First-principles data

Q: What does DFT-r2SCAN give for LaRuGe (P4/nmm)?
A: The lattice constant a is 4.339 Å, the lattice constant c is 7.074 Å, the density is 7.794 g/cm³ and the mean distance to the nearest neighbour is 2.703 Å.